Within PBEsol, Ge substituting for Ga (site 2 of 2) in MnGa2Se4 in I-4 (25% Ge) is found to have a total magnetization of the cell of 9.083 μB and a maximum site-projected spin moment of 4.030 μB.
A Nb_Ge center in GeSe₂ in #122 (site fraction 1/10) was studied in r2SCAN+rVV10, where its total magnetization of the cell equals 1 μB and its maximum site-projected spin moment equals 0.574 μB.
Within SOGGA, an Al_Ni center (next to 1 Mn and 7 Zn) in MnNi₃Zn₂ in #164 (site fraction 1/18) (remark: doubtful) is found to have a total magnetization of the cell of 25.28 μB.
A neutral Al vacancy (site 1 of 3) in Ga4Al3N5P2 in Cm (28-atom cell) was studied in B1WC (remark: doubtful: the moment doesn't fit the electron count, so bands are partly filled on this k-mesh), where its total magnetization of the cell equals 0.500 μB and its maximum site-projected spin moment equals 0.088 μB.
An Al_Pt center (next to 6 S) in a sheet of Pt₃SeS₅ (site fraction 1/9) was studied in r2SCAN, where its total magnetization of the cell equals 1 μB and its maximum site-projected spin moment equals 0.182 μB.
A neutral Cr-on-Mn antisite in Mn2Cr3GaS8 in R-3m (28-atom cell) was studied in PBEsol, where its total magnetization of the cell equals 1 μB and its maximum site-projected spin moment equals 3.860 μB.
Within r2SCAN+rVV10, Cd substituting for Al in Al2MnWO8 in Cmmm (1 in 4) is found to have a total magnetization of the cell of 5 μB and a maximum site-projected spin moment of 2.564 μB.
A neutral Fe_S center in α-FeSO₄ (36-atom host supercell) was studied in r2SCAN, where its total magnetization of the cell equals 32 μB and its maximum site-projected spin moment equals 3.860 μB.
Within PBEsol, Bi substituting for Zn in wurtzite ZnTe in P63mc (1 in 18) (remark: doubtful: the moment doesn't fit the electron count, so bands are partly filled on this k-mesh) is found to have a total magnetization of the cell of 0.750 μB and a maximum site-projected spin moment of 0.174 μB.
A neutral V_O center (next to 1 Ca, 1 In and 1 Os) in double perovskite Ca₂OsInO₆ (40-atom host supercell) was studied in r2SCAN+rVV10 (remark: not the ground state), where its total magnetization of the cell equals 12 μB and its maximum site-projected spin moment equals 1.611 μB.
Within r2SCAN+rVV10, Ir substituting for Ta in M-YTaO4 in C2/c (1 in 4) is found to have a total magnetization of the cell of 2 μB and a maximum site-projected spin moment of 0.899 μB.
Within HSE06, a Cd_B center in c-BP (site fraction 1/27) (remark: doubtful) is found to have a total magnetization of the cell of 0.250 μB and a maximum site-projected spin moment of 0.024 μB.
Within HSEsol, a Ge_Ni center in MgNi₂O₄ in #63 (site fraction 1/12) is found to have a total magnetization of the cell of 12 μB and a maximum site-projected spin moment of 1.623 μB.
A Mo_Sn center in cubic SnO₂ in #205 (with 25% molybdenum) was studied in PBEsol, where its total magnetization of the cell equals 1.984 μB and its maximum site-projected spin moment equals 1.145 μB.
Within PBEsol, a Cd_Fe center in Cs₂RbFeF₆ in #225 (site fraction 1/4) is found to have a total magnetization of the cell of 14 μB and a maximum site-projected spin moment of 3.747 μB.
A Ga_Se center in AuCuSeS₃ in #11 (with 12.5% gallium) was studied in PBEsol (remark: doubtful), where its total magnetization of the cell equals 0.497 μB and its maximum site-projected spin moment equals 0.057 μB.